formula	space group	method	remark	ΔE_mix vs. P3m1 ScCuSe2 and P3m1 ScCuS2 [meV per atom]
Sc3Cu3SeS5	P31m	LDA	doubtful: it includes the strain energy of another functional's geometry	5.235